CuNCO [P21/m] by HSE06+D3(BJ) → median optical transition energy E_med 6.086 eV
rhombohedral Cd3MgSeTe3 [R3m, #160], neutral Se-site vacancy, 32 atoms per supercell by r²SCAN → calculated largest gap near E_F 1.436 eV, calculated energy separation between the highest filled and lowest empty states 1.436 eV
tetragonal SiGe [P-4m2, #115] by HSE → calculated largest gap near E_F 0.928 eV, calculated energy separation between the highest filled and lowest empty states 0.928 eV [measured: Si0.5Ge0.5 (alloy, amorphous): optical gap 1.45 eV (film, hydrogenated a-Si,Ge:H, about 50 at.% Ge, glow discharge, Tauc plot)]
Ba4Mg5Y, (110) film, about 12 Å thick (on the ordered crystal's own axes), with La for the outermost Ba by vdW-DF2 → electronic DOS in a window of about ±0.2 eV centered on the Fermi energy 1.168 states/eV per atom